Simulation summary

r²SCAN+rVV10 predicts that Br1 H6 N2 Na1 (C2/c) has a main component Vzz of the EFG tensor at Na of 0.88 ×10²¹ V/m², an asymmetry parameter of the electric field gradient at Na of 0.49, an unsigned quadrupole coupling constant (QCC) of Na of 2.22 MHz, a highest Na NQR frequency of 1.15 MHz, a main component Vzz of the EFG tensor at N of -7.57 ×10²¹ V/m² and an asymmetry parameter of the electric field gradient at N of 0.05. DFT-r2SCAN predicts that Ge1 Si1 Ti1 (Fdd2) has a main component Vzz of the EFG tensor at Ti of -1.50 ×10²¹ V/m², an asymmetry parameter of the electric field gradient at Ti of 0.87, an unsigned quadrupole coupling constant (QCC) of Ti of 8.96 MHz, a highest Ti NQR frequency of 1.76 MHz, a main component Vzz of the EFG tensor at Ge of -9.18 ×10²¹ V/m² and an asymmetry parameter of the electric field gradient at Ge of 0.23. DFT-r2SCAN predicts that As2 Ga1 Ti5 (I4/mcm) has a main component Vzz of the EFG tensor at Ga of 4.59 ×10²¹ V/m², an asymmetry parameter of the electric field gradient at Ga of 0.00, an unsigned quadrupole coupling constant (QCC) of Ga of 19.0 MHz, a highest Ga NQR frequency of 9.49 MHz, a main component Vzz of the EFG tensor at As of 8.40 ×10²¹ V/m² and an asymmetry parameter of the electric field gradient at As of 0.91. DFT-r2SCAN gives AlRh2O6 (P42/mnm) a main component Vzz of the EFG tensor at Al of 0.92 ×10²¹ V/m², an asymmetry parameter of the electric field gradient at Al of 0.22, an unsigned quadrupole coupling constant (QCC) of Al of 3.26 MHz, a highest Al NQR frequency of 0.969 MHz, a main component Vzz of the EFG tensor at Rh of -9.88 ×10²¹ V/m² and an asymmetry parameter of the electric field gradient at Rh of 0.83. DFT-r2SCAN predicts that Eu2 Ga4 Pd1 Rh1 (Amm2) has a main component Vzz of the EFG tensor at Rh of 7.20 ×10²¹ V/m², an asymmetry parameter of the electric field gradient at Rh of 0.21, a main component Vzz of the EFG tensor at Pd of 6.80 ×10²¹ V/m², an asymmetry parameter of the electric field gradient at Pd of 0.46, an unsigned quadrupole coupling constant (QCC) of Pd of 108 MHz and a highest Pd NQR frequency of 31.3 MHz. DFT-r2SCAN gives Pd4InBi (C2/m) a main component Vzz of the EFG tensor at In of 5.98 ×10²¹ V/m², an asymmetry parameter of the electric field gradient at In of 0.34, an unsigned quadrupole coupling constant (QCC) of In of 112 MHz, a highest In NQR frequency of 18.4 MHz, a main component Vzz of the EFG tensor at Bi of -28.5 ×10²¹ V/m² and an asymmetry parameter of the electric field gradient at Bi of 0.18. DFT-r2SCAN gives Ba1 Ni1 Np2 S4 (Cmcm) a main component Vzz of the EFG tensor at Ba of -5.22 ×10²¹ V/m², an asymmetry parameter of the electric field gradient at Ba of 0.99, an unsigned quadrupole coupling constant (QCC) of Ba of 29.8 MHz, a highest Ba NQR frequency of 17.1 MHz, a main component Vzz of the EFG tensor at Ni of 2.35 ×10²¹ V/m² and an asymmetry parameter of the electric field gradient at Ni of 0.07. r²SCAN+rVV10 gives Y4GeTe2S (P2/m) a main component Vzz of the EFG tensor at Ge of -0.88 ×10²¹ V/m², an asymmetry parameter of the electric field gradient at Ge of 0.55, an unsigned quadrupole coupling constant (QCC) of Ge of 4.17 MHz, a highest Ge NQR frequency of 0.678 MHz, a main component Vzz of the EFG tensor at S of -0.80 ×10²¹ V/m² and an asymmetry parameter of the electric field gradient at S of 0.74. r²SCAN+U predicts that B5 Cu1 O10 Tm1 (Ibam) has a main component Vzz of the EFG tensor at Cu of -18.3 ×10²¹ V/m², an asymmetry parameter of the electric field gradient at Cu of 0.13, an unsigned quadrupole coupling constant (QCC) of Cu of 97.2 MHz and a highest Cu NQR frequency of 48.7 MHz. DFT-r2SCAN gives Cd1 Cs2 O4 Zn2 (C2/m) a main component Vzz of the EFG tensor at Zn of 7.05 ×10²¹ V/m², an asymmetry parameter of the electric field gradient at Zn of 0.23, an unsigned quadrupole coupling constant (QCC) of Zn of 20.8 MHz and a highest Zn NQR frequency of 6.17 MHz. DFT-r2SCAN gives Ag1 Li1 Nd4 O8 (Cmmm) a main component Vzz of the EFG tensor at Li of 0.39 ×10²¹ V/m², an asymmetry parameter of the electric field gradient at Li of 0.00, an unsigned quadrupole coupling constant (QCC) of Li of 0.374 MHz, a highest Li NQR frequency of 0.187 MHz, a main component Vzz of the EFG tensor at Ag of 4.08 ×10²¹ V/m² and an asymmetry parameter of the electric field gradient at Ag of 0.00. DFT-r2SCAN predicts that Ga2 Nb1 Ni9 (P4/mmm) has a main component Vzz of the EFG tensor at Nb of 1.92 ×10²¹ V/m², an asymmetry parameter of the electric field gradient at Nb of 0.00, an unsigned quadrupole coupling constant (QCC) of Nb of 14.8 MHz, a highest Nb NQR frequency of 2.47 MHz, a main component Vzz of the EFG tensor at Ga of 0.27 ×10²¹ V/m² and an asymmetry parameter of the electric field gradient at Ga of 0.00.